Calculated properties

Task: estimate the r2SCAN+rVV10 result for an Ir atom (bonded to 9 C) of gaseous (1,5-cyclooctadiene)(ethylcyclopentadienyl)iridium (Ir(EtCp)(cod)) (isolated molecule).
Answer: shortest bond length Ir-C 2.10 Å and longest bond length Ir-C 2.31 Å

Q: What does r2SCAN+rVV10 give for an Ir atom (bonded to 6 C, and to 3 Ir of the surface) of intact adsorbed (1,3-cyclohexadiene)(methylcyclopentadienyl)iridium on bare Ir(111) (coverage 0.98 per nm²) (remark: partly dissociated, with a bond stretched by over 18%)?
A: The shortest bond length Ir-C is 2.09 Å, the longest bond length Ir-C is 2.30 Å, the shortest bond length Ir-Ir (to the surface) is 2.65 Å, the longest bond length Ir-Ir (to the surface) is 2.84 Å and the height above the adsorbate-free surface's top heavy atom is 2.3 Å.